crystal, space group, case, functional, remark, result
P42/nmc tetragonal HfO2 containing 3.12% silicon and 3.12% cerium on the metal sites, -, "stress-free, one quasi-random Hf30SiCeO64 cell", r²SCAN, "not checked against measurements; the tetragonal cell is distorted, and is tetragonal only on average", shortest pseudocubic lattice parameter 5.065 angstrom; middle pseudocubic lattice parameter 5.088 angstrom; largest of the three pseudocubic cell lengths 5.222 angstrom
ordered Hf0.5Zr0.5O2, No. 2, "Pb_Zr, an ordered alloy", DD-RSH-CAM, a further charge may be stable, "maximum stable charge state, q_max 0.00 e; lowest stable defect charge state -2 e"
α-cristobalite SiO2(101) surface with 2.4 OSi(CH3)3 and 2.4 OH groups per nm², -, "reacted HCHO (turned into C2H5O (with CH3 from the slab, on Si)), coverage 0.61 per nm²", r2SCAN on r2SCAN+rVV10 geometries, one of several forms of this termination; other products may be lower, E_vac(with adsorbate) − E_vac(without adsorbate) -0.21 eV
4H-silicon carbide, -, "defect pair of vanadium substituting for silicon and a carbon-on-silicon antisite defect, 4H polytype, charge 0, C1 symmetry, local vibrational mode: the 2nd highest of 6, in a phonon gap", RPBE at r2SCAN's lattice, "its lab check passed, but had no case like this", harmonic wavenumber for a supercell of 96 lattice sites with single-k-point sampling 697 1/cm